| compound | symmetry | system | theory | remark | surface energy per unit area [J/m^2] |
|---|---|---|---|---|---|
| rhombohedral LaPdPt<sub>2</sub>(10-14) surface | #166 | - | DFT-PBEsol | - | 1.59 |
| orthorhombic Ir<sub>2</sub>Nd<sub>2</sub>O<sub>7</sub>(121) surface | #44 | - | DFT-r2SCAN | - | 1.45 |
| monoclinic Cl<sub>32</sub>Cs<sub>15</sub>I<sub>16</sub>LiPd<sub>8</sub>(11-1) surface | #5 | - | DFT-r2SCAN | - | 0.12 |
| olivine-type LiO<sub>4</sub>ScSi(010) surface | - | - | DFT-r2SCAN | may be polar | 1.53 |
| hexagonal Sb<sub>2</sub>ZnZr<sub>6</sub>(30-31) surface | #189 | - | DFT-r2SCAN | - | 1.80 |
| orthorhombic Al<sub>2</sub>Zr(311) surface | #65 | - | DFT-r2SCAN | - | 1.65 |
| monoclinic N<sub>3</sub>WY(010) surface | #15 | - | DFT-r2SCAN | - | 1.26 |
| tetragonal LaNPt(103) surface | #131 | - | DFT-r2SCAN | perhaps lowered by a distortion | 0.95 |
| TiAu12 | Im-3 | (111) surface | DFT-r2SCAN | - | 1.00 |
| rhombohedral Al<sub>2</sub>NaP<sub>3</sub>Sn(11-23) surface | #160 | - | r2SCAN+rVV10 | may be polar | 1.01 |
| orthorhombic AuCuSi<sub>2</sub>Ti<sub>2</sub>(120) surface | #31 | - | DFT-r2SCAN | - | 1.43 |
| Y2Nb2O7 | I41md | (301) surface | DFT-r2SCAN | may be polar | 1.08 |
| orthorhombic LiP<sub>3</sub>Si<sub>2</sub>(010) surface | #36 | - | DFT-r2SCAN | - | 0.67 |
| tetragonal Co<sub>4</sub>Fe<sub>4</sub>Ti(110) surface | #139 | - | DFT-r2SCAN | - | 2.51 |
| rhombohedral Lu<sub>3</sub>Pd<sub>4</sub>(4-3-11) surface | #148 | - | r2SCAN+rVV10 | - | 1.59 |
| cubic Ru<sub>2</sub>TaZr(331) surface | #225 | - | DFT-r2SCAN | - | 2.17 |
| triclinic ordered Ga<sub>0.5</sub>Al<sub>1.5</sub>Te<sub>3</sub>(1-10) surface | #1 | - | r2SCAN+rVV10 | may be polar | 0.50 |
| hexagonal O<sub>11</sub>SnTa<sub>4</sub>(11-20) surface | #182 | - | DFT-r2SCAN | - | 1.04 |
| rhombohedral Co<sub>4</sub>FeMn<sub>3</sub>Sb<sub>2</sub>(10-17) surface | #166 | - | DFT-r2SCAN | - | 1.68 |
| Tl7ReP8O16F16 | C2/m | (22-1) surface | r2SCAN+rVV10 | perhaps lowered by a distortion | 0.22 |
| monoclinic Al<sub>6</sub>GeOs<sub>4</sub>Zn(010) surface | #3 | - | DFT-r2SCAN | may be polar | 2.19 |
| WB | Pnma | (210) surface | DFT-r2SCAN | - | 2.24 |
| hexagonal HfZr<sub>2</sub>(0001) surface | #191 | - | DFT-r2SCAN | - | 2.11 |
| V3Mn5Si16 | P21/m | (011) surface | DFT-r2SCAN | - | 1.98 |